Formula	Symmetry	Case	Functional	Result
tetragonal Mg2ZnMoN4	I-42m, tetragonal	300 K	r²SCAN	lattice thermal conductivity along the a axis 30 W/mK; b-direction phonon thermal conductivity kph 30 W/mK; lattice thermal conductivity along [001] 22 W/mK
orthorhombic RbEuI3	Cmcm, orthorhombic	300 K	r2SCAN+rVV10	lattice thermal conductivity along the a axis 0.56 W/mK; b-direction phonon thermal conductivity kph 0.29 W/mK; lattice thermal conductivity along [001] 0.60 W/mK
tetragonal B2AsP	P-4m2, tetragonal	600 K	r²SCAN	phonon thermal conductivity 160 W/mK; isotopically pure lattice thermal conductivity 170 W/mK; polycrystalline lattice thermal conductivity (100 nm grain size) 52 W/mK; lattice heat diffusivity 57 mm²/s; isochoric heat capacity per unit volume 2.87 MJ/(m³ K); heat-capacity-weighted mean anharmonic linewidth relative to frequency (%) 0.29
trigonal YAg2ScO4	P-3m1, trigonal	600 K	r²SCAN	lattice thermal conductivity along the a axis 4.2 W/mK; b-direction phonon thermal conductivity kph 4.2 W/mK; lattice thermal conductivity along [001] 5.9 W/mK